Relaxed structures from a DFT study of the reaction SiH2Cl* → SiH2* + Cl* (decomposition of an adsorbed fragment; the group's Cl moves to a surface Ge atom that is bonded to its site, and its Si atom bonds to a surface Ge atom that is bonded to its site) at neighbouring atoms of two dimers in one row (Ge-SiH2Cl and Ge-Cl) on otherwise clean Ge(001)-2×1

They can include metastable forms and reference structures, such as a clean host or a free molecule. Learned potentials proposed many of the starting structures, and made any amorphous part.

A slab (Cl2Ge112H34Si), relaxed in r2SCAN+rVV10 with the first 64 atoms held:
149
Lattice="16.001 0 0 0 16.001 0 0 0 25" pbc="T T F"
H 2 0.829 6
H 6 0.829 6
H 10.001 0.829 6
H 14.001 0.829 6
H 2 3.171 6
H 6 3.171 6
H 10.001 3.171 6
H 14.001 3.171 6
H 2 4.829 6
H 6 4.829 6
H 10.001 4.829 6
H 14.001 4.829 6
H 2 7.171 6
H 6 7.171 6
H 10.001 7.171 6
H 14.001 7.171 6
H 2 8.83 6
H 6 8.83 6
H 10.001 8.83 6
H 14.001 8.83 6
H 2 11.172 6
H 6 11.172 6
H 10.001 11.172 6
H 14.001 11.172 6
H 2 12.83 6
H 6 12.83 6
H 10.001 12.83 6
H 14.001 12.83 6
H 2 15.172 6
H 6 15.172 6
H 10.001 15.172 6
H 14.001 15.172 6
Ge 2 2 7
Ge 6 2 7
Ge 10.001 2 7
Ge 14.001 2 7
Ge 2 6 7
Ge 6 6 7
Ge 10.001 6 7
Ge 14.001 6 7
Ge 2 10.001 7
Ge 6 10.001 7
Ge 10.001 10.001 7
Ge 14.001 10.001 7
Ge 2 14.001 7
Ge 6 14.001 7
Ge 10.001 14.001 7
Ge 14.001 14.001 7
Ge 0 2 8.414
Ge 4 2 8.414
Ge 8.001 2 8.414
Ge 12.001 2 8.414
Ge 0 6 8.414
Ge 4 6 8.414
Ge 8.001 6 8.414
Ge 12.001 6 8.414
Ge 0 10.001 8.414
Ge 4 10.001 8.414
Ge 8.001 10.001 8.414
Ge 12.001 10.001 8.414
Ge 0 14.001 8.414
Ge 4 14.001 8.414
Ge 8.001 14.001 8.414
Ge 12.001 14.001 8.414
Ge 4.014 -0.002 9.828
Ge 7.941 0 9.83
Ge 12.011 0.004 9.827
Ge 15.935 -0.001 9.825
Ge 4.055 3.997 9.818
Ge 7.982 4.002 9.823
Ge 12.066 4 9.821
Ge 15.988 3.999 9.821
Ge 4.01 8.001 9.822
Ge 7.943 8.002 9.82
Ge 12.025 7.999 9.816
Ge 15.941 8.001 9.822
Ge 4.062 12.003 9.821
Ge 7.99 11.999 9.831
Ge 12.063 12 9.825
Ge 15.99 12.002 9.825
Ge 2.028 3.998 11.144
Ge 10.032 3.993 11.138
Ge 1.968 8.004 11.148
Ge 9.985 8.018 11.129
Ge 2.033 12.005 11.146
Ge 1.966 15.996 11.146
Ge 10.04 12.018 11.156
Ge 9.972 15.995 11.156
Ge 6.018 3.986 11.318
Ge 14.032 3.99 11.326
Ge 5.971 8.008 11.318
Ge 13.974 8.005 11.328
Ge 6.023 12.012 11.327
Ge 14.032 12.01 11.326
Ge 5.971 15.988 11.335
Ge 13.967 15.996 11.331
Ge 1.996 1.998 12.531
Ge 10.002 2.009 12.542
Ge 1.997 5.999 12.53
Ge 10.001 6.012 12.499
Ge 1.998 10.006 12.536
Ge 9.982 9.995 12.523
Ge 1.998 14.001 12.545
Ge 9.971 14.011 12.554
Ge 5.988 1.993 12.79
Ge 13.997 1.995 12.795
Ge 5.955 5.995 12.755
Ge 14.016 5.994 12.775
Ge 5.972 10.006 12.776
Ge 14.002 10.009 12.786
Ge 6.013 13.998 12.813
Ge 13.979 14.002 12.8
Ge 8.057 6.001 14.044
Ge 8.07 1.827 14.133
Ge 0.085 1.865 14.13
Ge 3.903 2.123 14.128
Ge 11.909 2.107 14.137
Ge 11.919 5.836 14.093
Ge 3.899 5.871 14.132
Ge 0.089 6.126 14.13
Ge 0.084 9.875 14.127
Ge 8.078 10.041 14.054
Ge 3.905 10.138 14.136
Ge 11.911 10.2 14.114
Ge 3.918 13.862 14.137
Ge 11.892 13.852 14.142
Ge 0.074 14.127 14.129
Ge 8.108 14.078 14.136
Ge 8.998 3.929 14.935
Ge 0.988 3.994 14.914
Ge 3.014 8.007 14.92
Ge 11.204 8.014 14.896
Ge 0.985 12.003 14.92
Ge 3.01 15.989 14.917
Ge 10.984 15.979 14.912
Ge 8.728 8.015 15.277
Ge 8.838 12.023 15.301
Ge 3.379 3.996 15.747
Ge 11.394 3.994 15.743
Ge 0.613 8.002 15.745
Ge 0.618 15.995 15.744
Ge 8.603 15.962 15.738
Ge 3.379 12 15.762
Ge 11.374 12.008 15.799
Cl 5.856 8.309 17.332
Cl 7.806 11.923 17.256
Si 7.884 7.929 17.493
H 8.029 6.564 18.055
H 8.476 8.932 18.403

A slab (Cl2Ge112H34Si), relaxed in r2SCAN+rVV10 with the first 64 atoms held:
149
Lattice="16.001 0 0 0 16.001 0 0 0 25" pbc="T T F"
H 2 0.829 6
H 6 0.829 6
H 10.001 0.829 6
H 14.001 0.829 6
H 2 3.171 6
H 6 3.171 6
H 10.001 3.171 6
H 14.001 3.171 6
H 2 4.829 6
H 6 4.829 6
H 10.001 4.829 6
H 14.001 4.829 6
H 2 7.171 6
H 6 7.171 6
H 10.001 7.171 6
H 14.001 7.171 6
H 2 8.83 6
H 6 8.83 6
H 10.001 8.83 6
H 14.001 8.83 6
H 2 11.172 6
H 6 11.172 6
H 10.001 11.172 6
H 14.001 11.172 6
H 2 12.83 6
H 6 12.83 6
H 10.001 12.83 6
H 14.001 12.83 6
H 2 15.172 6
H 6 15.172 6
H 10.001 15.172 6
H 14.001 15.172 6
Ge 2 2 7
Ge 6 2 7
Ge 10.001 2 7
Ge 14.001 2 7
Ge 2 6 7
Ge 6 6 7
Ge 10.001 6 7
Ge 14.001 6 7
Ge 2 10.001 7
Ge 6 10.001 7
Ge 10.001 10.001 7
Ge 14.001 10.001 7
Ge 2 14.001 7
Ge 6 14.001 7
Ge 10.001 14.001 7
Ge 14.001 14.001 7
Ge 0 2 8.414
Ge 4 2 8.414
Ge 8.001 2 8.414
Ge 12.001 2 8.414
Ge 0 6 8.414
Ge 4 6 8.414
Ge 8.001 6 8.414
Ge 12.001 6 8.414
Ge 0 10.001 8.414
Ge 4 10.001 8.414
Ge 8.001 10.001 8.414
Ge 12.001 10.001 8.414
Ge 0 14.001 8.414
Ge 4 14.001 8.414
Ge 8.001 14.001 8.414
Ge 12.001 14.001 8.414
Ge 4.016 -0.001 9.83
Ge 7.942 0.001 9.833
Ge 12.004 0.004 9.832
Ge 15.933 0 9.825
Ge 4.055 3.996 9.817
Ge 7.983 4.001 9.822
Ge 12.066 3.999 9.82
Ge 15.988 3.999 9.822
Ge 4.011 8.001 9.82
Ge 7.946 8.001 9.82
Ge 12.031 7.999 9.813
Ge 15.943 8.001 9.822
Ge 4.061 12.004 9.821
Ge 7.989 11.999 9.83
Ge 12.062 12.002 9.825
Ge 15.989 12.003 9.825
Ge 2.029 3.999 11.144
Ge 10.033 3.99 11.137
Ge 1.971 8.004 11.147
Ge 9.992 8.017 11.122
Ge 2.033 12.005 11.145
Ge 1.964 15.998 11.145
Ge 10.038 12.023 11.155
Ge 9.965 15.997 11.172
Ge 6.019 3.981 11.316
Ge 14.032 3.99 11.325
Ge 5.972 8.006 11.316
Ge 13.977 8.004 11.327
Ge 6.023 12.015 11.326
Ge 14.031 12.01 11.326
Ge 5.974 15.988 11.34
Ge 13.964 15.996 11.331
Ge 1.994 1.999 12.531
Ge 1.999 6 12.533
Ge 10.015 6.013 12.488
Ge 1.999 10.004 12.536
Ge 9.993 9.996 12.511
Ge 1.994 14.001 12.542
Ge 9.997 2.017 12.558
Ge 9.963 14.006 12.568
Ge 5.956 5.99 12.748
Ge 5.992 1.993 12.797
Ge 13.993 1.995 12.793
Ge 14.015 5.993 12.774
Ge 5.971 10.007 12.77
Ge 14.002 10.008 12.783
Ge 6.015 13.996 12.82
Ge 13.974 14.001 12.799
Ge 8.069 5.997 14.017
Ge 8.085 10.046 14.035
Ge 0.081 1.865 14.127
Ge 3.902 2.12 14.127
Ge 11.911 2.113 14.144
Ge 11.921 5.831 14.095
Ge 3.904 5.867 14.135
Ge 0.089 6.124 14.127
Ge 0.083 9.877 14.124
Ge 3.907 10.138 14.138
Ge 11.911 10.195 14.11
Ge 11.89 13.85 14.146
Ge 3.913 13.863 14.134
Ge 0.069 14.128 14.127
Ge 8.069 1.836 14.154
Ge 8.103 14.071 14.162
Ge 0.984 3.992 14.916
Ge 3.011 8.003 14.911
Ge 11.193 8.01 14.88
Ge 0.98 12.006 14.918
Ge 3.005 15.989 14.916
Ge 10.988 15.982 14.912
Ge 8.996 3.946 14.969
Ge 8.719 8.014 15.246
Ge 8.848 12.004 15.307
Ge 3.375 3.991 15.747
Ge 0.618 8.001 15.736
Ge 0.613 15.996 15.742
Ge 8.611 15.966 15.747
Ge 11.409 3.997 15.76
Ge 3.373 12.004 15.76
Ge 11.384 11.999 15.802
Cl 7.834 11.774 17.268
Si 8.11 7.787 17.529
H 6.684 8.123 17.737
Cl 8.348 5.777 18.003
H 8.982 8.558 18.441

A slab (Cl2Ge112H34Si), relaxed in r2SCAN+rVV10 with the first 64 atoms held:
149
Lattice="16.001 0 0 0 16.001 0 0 0 25" pbc="T T F"
H 2 0.829 6
H 6 0.829 6
H 10.001 0.829 6
H 14.001 0.829 6
H 2 3.171 6
H 6 3.171 6
H 10.001 3.171 6
H 14.001 3.171 6
H 2 4.829 6
H 6 4.829 6
H 10.001 4.829 6
H 14.001 4.829 6
H 2 7.171 6
H 6 7.171 6
H 10.001 7.171 6
H 14.001 7.171 6
H 2 8.83 6
H 6 8.83 6
H 10.001 8.83 6
H 14.001 8.83 6
H 2 11.172 6
H 6 11.172 6
H 10.001 11.172 6
H 14.001 11.172 6
H 2 12.83 6
H 6 12.83 6
H 10.001 12.83 6
H 14.001 12.83 6
H 2 15.172 6
H 6 15.172 6
H 10.001 15.172 6
H 14.001 15.172 6
Ge 2 2 7
Ge 6 2 7
Ge 10.001 2 7
Ge 14.001 2 7
Ge 2 6 7
Ge 6 6 7
Ge 10.001 6 7
Ge 14.001 6 7
Ge 2 10.001 7
Ge 6 10.001 7
Ge 10.001 10.001 7
Ge 14.001 10.001 7
Ge 2 14.001 7
Ge 6 14.001 7
Ge 10.001 14.001 7
Ge 14.001 14.001 7
Ge 0 2 8.414
Ge 4 2 8.414
Ge 8.001 2 8.414
Ge 12.001 2 8.414
Ge 0 6 8.414
Ge 4 6 8.414
Ge 8.001 6 8.414
Ge 12.001 6 8.414
Ge 0 10.001 8.414
Ge 4 10.001 8.414
Ge 8.001 10.001 8.414
Ge 12.001 10.001 8.414
Ge 0 14.001 8.414
Ge 4 14.001 8.414
Ge 8.001 14.001 8.414
Ge 12.001 14.001 8.414
Ge 4.023 0.001 9.83
Ge 7.969 0.004 9.835
Ge 12.036 0.001 9.822
Ge 15.945 -0.002 9.823
Ge 4.047 3.999 9.816
Ge 7.961 4.002 9.817
Ge 12.042 3.997 9.824
Ge 15.981 3.999 9.825
Ge 4.024 7.999 9.828
Ge 7.948 8.002 9.823
Ge 12.029 8.002 9.814
Ge 15.952 8.003 9.817
Ge 4.048 12.002 9.815
Ge 7.983 11.992 9.826
Ge 12.054 12 9.831
Ge 15.977 12.004 9.83
Ge 2.023 4.001 11.146
Ge 9.998 3.985 11.137
Ge 1.977 8.005 11.146
Ge 9.994 8.005 11.133
Ge 2.024 12.006 11.145
Ge 1.973 15.998 11.147
Ge 10.022 12 11.16
Ge 10.013 15.985 11.16
Ge 5.992 0.006 11.329
Ge 6.002 4 11.321
Ge 14.014 3.985 11.321
Ge 5.985 7.998 11.336
Ge 13.984 8.02 11.314
Ge 6.01 12.004 11.309
Ge 14.02 12.026 11.341
Ge 13.986 15.985 11.335
Ge 1.999 2 12.533
Ge 9.993 1.998 12.548
Ge 1.999 6.004 12.533
Ge 9.932 5.999 12.491
Ge 2 10.006 12.533
Ge 9.975 9.976 12.544
Ge 1.997 14.001 12.545
Ge 10.049 13.994 12.544
Ge 14.044 6.003 12.743
Ge 5.992 2.004 12.792
Ge 14.005 1.994 12.79
Ge 5.99 5.992 12.79
Ge 5.969 10.014 12.775
Ge 14.011 10.013 12.786
Ge 5.984 14.001 12.772
Ge 13.95 14.008 12.837
Ge 11.934 5.989 14.036
Ge 11.922 1.846 14.141
Ge 0.088 1.864 14.131
Ge 3.906 2.131 14.13
Ge 8.074 2.138 14.14
Ge 3.908 5.87 14.127
Ge 8.088 5.89 14.099
Ge 0.094 6.134 14.135
Ge 0.092 9.882 14.129
Ge 8.065 10.046 14.072
Ge 3.903 10.138 14.134
Ge 11.932 10.253 14.126
Ge 3.915 13.864 14.139
Ge 8.086 13.967 14.074
Ge 0.069 14.133 14.126
Ge 11.855 13.981 14.186
Ge 9.04 0.035 14.929
Ge 10.926 3.938 14.921
Ge 0.984 3.996 14.914
Ge 3.023 8.003 14.922
Ge 11.111 8.1 14.907
Ge 0.988 12.014 14.92
Ge 3.017 15.996 14.917
Ge 8.635 7.987 15.267
Ge 8.903 12.005 15.329
Ge 3.375 4.004 15.745
Ge 8.55 4.031 15.739
Ge 0.62 8.011 15.75
Ge 0.626 15.994 15.743
Ge 11.41 15.955 15.714
Ge 3.383 11.998 15.763
Ge 11.435 12.069 15.791
Cl 7.82 12.001 17.255
Cl 5.86 8.432 17.396
Si 7.889 8.027 17.52
H 8.035 6.704 18.17
H 8.525 9.08 18.34

A slab (Cl2Ge112H34Si), relaxed in r2SCAN+rVV10 with the first 64 atoms held:
149
Lattice="16.001 0 0 0 16.001 0 0 0 25" pbc="T T F"
H 2 0.829 6
H 6 0.829 6
H 10.001 0.829 6
H 14.001 0.829 6
H 2 3.171 6
H 6 3.171 6
H 10.001 3.171 6
H 14.001 3.171 6
H 2 4.829 6
H 6 4.829 6
H 10.001 4.829 6
H 14.001 4.829 6
H 2 7.171 6
H 6 7.171 6
H 10.001 7.171 6
H 14.001 7.171 6
H 2 8.83 6
H 6 8.83 6
H 10.001 8.83 6
H 14.001 8.83 6
H 2 11.172 6
H 6 11.172 6
H 10.001 11.172 6
H 14.001 11.172 6
H 2 12.83 6
H 6 12.83 6
H 10.001 12.83 6
H 14.001 12.83 6
H 2 15.172 6
H 6 15.172 6
H 10.001 15.172 6
H 14.001 15.172 6
Ge 2 2 7
Ge 6 2 7
Ge 10.001 2 7
Ge 14.001 2 7
Ge 2 6 7
Ge 6 6 7
Ge 10.001 6 7
Ge 14.001 6 7
Ge 2 10.001 7
Ge 6 10.001 7
Ge 10.001 10.001 7
Ge 14.001 10.001 7
Ge 2 14.001 7
Ge 6 14.001 7
Ge 10.001 14.001 7
Ge 14.001 14.001 7
Ge 0 2 8.414
Ge 4 2 8.414
Ge 8.001 2 8.414
Ge 12.001 2 8.414
Ge 0 6 8.414
Ge 4 6 8.414
Ge 8.001 6 8.414
Ge 12.001 6 8.414
Ge 0 10.001 8.414
Ge 4 10.001 8.414
Ge 8.001 10.001 8.414
Ge 12.001 10.001 8.414
Ge 0 14.001 8.414
Ge 4 14.001 8.414
Ge 8.001 14.001 8.414
Ge 12.001 14.001 8.414
Ge 4.021 0 9.829
Ge 7.969 0.003 9.834
Ge 12.034 0 9.822
Ge 4.051 4 9.818
Ge 7.963 4.002 9.819
Ge 12.039 3.999 9.827
Ge 15.982 3.998 9.824
Ge 4.025 7.998 9.828
Ge 7.949 8.001 9.823
Ge 12.027 8 9.815
Ge 15.951 8.003 9.817
Ge 4.049 12.003 9.814
Ge 7.983 11.993 9.824
Ge 12.055 12.001 9.829
Ge 15.978 12.005 9.829
Ge 15.943 15.999 9.824
Ge 2.025 4 11.145
Ge 9.995 3.99 11.146
Ge 1.977 8.004 11.145
Ge 9.993 7.999 11.135
Ge 2.026 12.005 11.144
Ge 1.972 15.998 11.146
Ge 10.023 12.004 11.154
Ge 10.012 15.983 11.16
Ge 5.991 0.006 11.326
Ge 6.007 4.003 11.327
Ge 14.014 3.983 11.319
Ge 5.986 7.995 11.338
Ge 13.983 8.019 11.314
Ge 6.011 12.005 11.307
Ge 14.021 12.028 11.338
Ge 13.984 15.984 11.336
Ge 1.999 2 12.533
Ge 9.999 1.995 12.545
Ge 1.998 6.003 12.532
Ge 9.924 6.002 12.513
Ge 2 10.004 12.533
Ge 9.985 9.979 12.53
Ge 1.995 14 12.544
Ge 10.046 13.993 12.546
Ge 14.043 5.999 12.74
Ge 5.994 2.001 12.789
Ge 14.003 1.994 12.79
Ge 5.998 5.994 12.803
Ge 5.97 10.015 12.771
Ge 14.011 10.016 12.78
Ge 5.983 14.002 12.771
Ge 13.946 14.007 12.837
Ge 11.94 5.976 14.043
Ge 11.922 1.843 14.143
Ge 0.088 1.865 14.129
Ge 3.909 2.131 14.128
Ge 8.078 2.136 14.132
Ge 3.907 5.87 14.129
Ge 8.087 5.892 14.144
Ge 0.091 6.132 14.132
Ge 0.089 9.886 14.124
Ge 8.075 10.049 14.053
Ge 3.906 10.141 14.136
Ge 11.935 10.254 14.119
Ge 3.914 13.868 14.135
Ge 8.082 13.969 14.079
Ge 0.066 14.136 14.125
Ge 11.851 13.976 14.189
Ge 9.041 0.037 14.928
Ge 10.919 3.931 14.932
Ge 0.982 3.996 14.915
Ge 3.014 8.004 14.913
Ge 11.111 8.099 14.868
Ge 0.983 12.018 14.918
Ge 3.016 15.999 14.916
Ge 8.644 8.01 15.287
Ge 8.899 11.998 15.319
Ge 3.373 4.002 15.745
Ge 0.618 8.013 15.739
Ge 0.625 15.996 15.742
Ge 11.411 15.951 15.718
Ge 8.545 4.007 15.76
Ge 3.378 12.006 15.76
Ge 11.43 12.063 15.795
Cl 7.782 11.92 17.232
Si 8.42 8.226 17.648
H 7.012 8.457 18.044
H 9.297 9.306 18.147
Cl 9.052 6.465 18.527

A slab (Cl2Ge112H34Si), relaxed in r2SCAN+rVV10 with the first 64 atoms held:
149
Lattice="16.001 0 0 0 16.001 0 0 0 25" pbc="T T F"
H 2 0.829 6
H 6 0.829 6
H 10.001 0.829 6
H 14.001 0.829 6
H 2 3.171 6
H 6 3.171 6
H 10.001 3.171 6
H 14.001 3.171 6
H 2 4.829 6
H 6 4.829 6
H 10.001 4.829 6
H 14.001 4.829 6
H 2 7.171 6
H 6 7.171 6
H 10.001 7.171 6
H 14.001 7.171 6
H 2 8.83 6
H 6 8.83 6
H 10.001 8.83 6
H 14.001 8.83 6
H 2 11.172 6
H 6 11.172 6
H 10.001 11.172 6
H 14.001 11.172 6
H 2 12.83 6
H 6 12.83 6
H 10.001 12.83 6
H 14.001 12.83 6
H 2 15.172 6
H 6 15.172 6
H 10.001 15.172 6
H 14.001 15.172 6
Ge 2 2 7
Ge 6 2 7
Ge 10.001 2 7
Ge 14.001 2 7
Ge 2 6 7
Ge 6 6 7
Ge 10.001 6 7
Ge 14.001 6 7
Ge 2 10.001 7
Ge 6 10.001 7
Ge 10.001 10.001 7
Ge 14.001 10.001 7
Ge 2 14.001 7
Ge 6 14.001 7
Ge 10.001 14.001 7
Ge 14.001 14.001 7
Ge 0 2 8.414
Ge 4 2 8.414
Ge 8.001 2 8.414
Ge 12.001 2 8.414
Ge 0 6 8.414
Ge 4 6 8.414
Ge 8.001 6 8.414
Ge 12.001 6 8.414
Ge 0 10.001 8.414
Ge 4 10.001 8.414
Ge 8.001 10.001 8.414
Ge 12.001 10.001 8.414
Ge 0 14.001 8.414
Ge 4 14.001 8.414
Ge 8.001 14.001 8.414
Ge 12.001 14.001 8.414
Ge 4.024 0.001 9.831
Ge 7.969 0.003 9.835
Ge 12.035 0.001 9.822
Ge 4.049 3.999 9.815
Ge 7.964 4.002 9.818
Ge 12.042 3.998 9.825
Ge 15.982 3.998 9.824
Ge 4.025 7.999 9.828
Ge 7.95 8.001 9.824
Ge 12.027 8.001 9.816
Ge 15.951 8.003 9.817
Ge 4.049 12.002 9.815
Ge 7.981 11.993 9.823
Ge 12.053 12 9.831
Ge 15.977 12.005 9.829
Ge 15.945 15.999 9.823
Ge 2.024 4.001 11.145
Ge 9.999 3.99 11.142
Ge 1.977 8.005 11.145
Ge 9.992 8.007 11.138
Ge 2.025 12.006 11.144
Ge 1.973 15.998 11.147
Ge 10.017 12.006 11.156
Ge 10.012 15.985 11.161
Ge 5.993 0.004 11.331
Ge 6.004 3.998 11.321
Ge 14.015 3.982 11.319
Ge 5.987 7.997 11.337
Ge 13.983 8.019 11.314
Ge 6.011 12.004 11.309
Ge 14.02 12.026 11.339
Ge 13.986 15.983 11.334
Ge 2 2.001 12.533
Ge 9.996 1.999 12.546
Ge 1.999 6.004 12.531
Ge 9.935 6.004 12.506
Ge 1.998 10.005 12.533
Ge 9.981 9.986 12.538
Ge 1.997 14 12.544
Ge 10.049 13.994 12.548
Ge 14.045 5.999 12.74
Ge 5.996 2.002 12.793
Ge 14.005 1.992 12.789
Ge 5.992 5.989 12.79
Ge 5.973 10.015 12.776
Ge 14.008 10.014 12.782
Ge 5.988 13.999 12.775
Ge 13.948 14.007 12.835
Ge 11.945 5.979 14.046
Ge 11.924 1.839 14.14
Ge 0.088 1.862 14.13
Ge 3.909 2.129 14.129
Ge 8.08 2.131 14.139
Ge 3.908 5.868 14.127
Ge 8.083 5.88 14.113
Ge 0.093 6.131 14.131
Ge 0.087 9.884 14.125
Ge 3.905 10.139 14.135
Ge 8.073 10.051 14.072
Ge 11.929 10.253 14.116
Ge 3.916 13.864 14.137
Ge 8.088 13.96 14.085
Ge 0.067 14.133 14.124
Ge 11.856 13.971 14.188
Ge 9.045 0.029 14.931
Ge 10.93 3.931 14.925
Ge 0.981 3.994 14.914
Ge 3.013 8.002 14.91
Ge 11.105 8.099 14.881
Ge 0.983 12.014 14.919
Ge 3.017 15.995 14.916
Ge 8.627 7.985 15.264
Ge 8.914 11.999 15.342
Ge 3.372 4 15.743
Ge 8.553 4.018 15.746
Ge 0.619 8.01 15.739
Ge 11.416 15.949 15.715
Ge 0.626 15.993 15.742
Ge 3.377 12.002 15.761
Ge 11.447 12.059 15.801
Cl 7.818 11.97 17.26
Si 8.595 8.064 17.641
H 8.676 6.699 18.213
H 7.436 8.788 18.206
Cl 10.328 9.06 18.189

A slab (Cl2Ge112H36Si), relaxed in r2SCAN+rVV10 with the first 64 atoms held:
151
Lattice="16.001 0 0 0 16.001 0 0 0 25" pbc="T T F"
H 2 0.829 6
H 6 0.829 6
H 10.001 0.829 6
H 14.001 0.829 6
H 2 3.171 6
H 6 3.171 6
H 10.001 3.171 6
H 14.001 3.171 6
H 2 4.829 6
H 6 4.829 6
H 10.001 4.829 6
H 14.001 4.829 6
H 2 7.171 6
H 6 7.171 6
H 10.001 7.171 6
H 14.001 7.171 6
H 2 8.83 6
H 6 8.83 6
H 10.001 8.83 6
H 14.001 8.83 6
H 2 11.172 6
H 6 11.172 6
H 10.001 11.172 6
H 14.001 11.172 6
H 2 12.83 6
H 6 12.83 6
H 10.001 12.83 6
H 14.001 12.83 6
H 2 15.172 6
H 6 15.172 6
H 10.001 15.172 6
H 14.001 15.172 6
Ge 2 2 7
Ge 6 2 7
Ge 10.001 2 7
Ge 14.001 2 7
Ge 2 6 7
Ge 6 6 7
Ge 10.001 6 7
Ge 14.001 6 7
Ge 2 10.001 7
Ge 6 10.001 7
Ge 10.001 10.001 7
Ge 14.001 10.001 7
Ge 2 14.001 7
Ge 6 14.001 7
Ge 10.001 14.001 7
Ge 14.001 14.001 7
Ge 0 2 8.414
Ge 4 2 8.414
Ge 8.001 2 8.414
Ge 12.001 2 8.414
Ge 0 6 8.414
Ge 4 6 8.414
Ge 8.001 6 8.414
Ge 12.001 6 8.414
Ge 0 10.001 8.414
Ge 4 10.001 8.414
Ge 8.001 10.001 8.414
Ge 12.001 10.001 8.414
Ge 0 14.001 8.414
Ge 4 14.001 8.414
Ge 8.001 14.001 8.414
Ge 12.001 14.001 8.414
Ge 4.018 0 9.829
Ge 7.943 0.002 9.828
Ge 12.009 0.004 9.827
Ge 15.941 0.002 9.822
Ge 4.058 3.998 9.82
Ge 7.988 3.996 9.821
Ge 12.062 3.996 9.823
Ge 15.982 4.001 9.829
Ge 4.013 8 9.822
Ge 7.956 8.001 9.821
Ge 12.028 8 9.813
Ge 15.943 7.999 9.823
Ge 4.059 12.002 9.823
Ge 7.98 12.003 9.819
Ge 12.049 12.002 9.823
Ge 15.984 12.001 9.827
Ge 1.969 0 11.146
Ge 2.03 4.001 11.145
Ge 10.029 3.995 11.141
Ge 1.971 7.999 11.148
Ge 9.995 8.003 11.132
Ge 2.03 12.002 11.148
Ge 10.015 12.004 11.142
Ge 9.97 0.003 11.162
Ge 13.972 0.01 11.323
Ge 6.027 3.988 11.319
Ge 14.024 4.006 11.338
Ge 5.979 8.001 11.311
Ge 13.978 7.992 11.327
Ge 6.025 12.009 11.327
Ge 14.018 11.996 11.325
Ge 5.977 15.998 11.338
Ge 1.999 2.001 12.533
Ge 2.003 5.999 12.54
Ge 10.056 5.996 12.493
Ge 2.001 10.001 12.537
Ge 10.013 9.999 12.496
Ge 2 14.002 12.539
Ge 9.962 14.001 12.529
Ge 9.993 2.009 12.559
Ge 6 2.001 12.801
Ge 13.998 2.002 12.798
Ge 5.983 5.997 12.759
Ge 13.985 6.001 12.807
Ge 5.984 9.996 12.771
Ge 14.007 9.995 12.783
Ge 6.008 14.003 12.806
Ge 14.016 14.007 12.771
Ge 8.112 6.026 14.01
Ge 8.109 9.978 14.029
Ge 0.088 1.872 14.131
Ge 3.909 2.129 14.13
Ge 3.92 5.867 14.137
Ge 11.879 5.9 14.122
Ge 0.083 6.129 14.128
Ge 0.087 9.867 14.132
Ge 11.889 9.993 14.064
Ge 3.914 10.132 14.135
Ge 3.915 13.869 14.133
Ge 11.91 13.989 14.072
Ge 0.086 14.13 14.134
Ge 8.105 14.124 14.134
Ge 8.078 1.871 14.163
Ge 11.916 2.159 14.152
Ge 10.959 0.061 14.947
Ge 0.989 4.002 14.918
Ge 3.02 7.999 14.917
Ge 0.985 11.998 14.917
Ge 3.013 15.998 14.918
Ge 9.021 3.98 14.977
Ge 8.735 12.013 15.244
Ge 8.781 7.996 15.311
Ge 11.279 7.968 15.305
Ge 11.238 11.992 15.325
Ge 0.622 0.002 15.747
Ge 0.627 7.996 15.744
Ge 3.382 3.996 15.751
Ge 11.425 4.038 15.765
Ge 3.378 12.002 15.752
Ge 8.578 15.988 15.766
H 11.758 8.009 16.768
H 11.745 12.007 16.775
Cl 8.002 11.824 17.311
Si 7.819 7.711 17.461
H 6.373 8.039 17.457
Cl 7.98 5.686 17.916
H 8.518 8.45 18.534
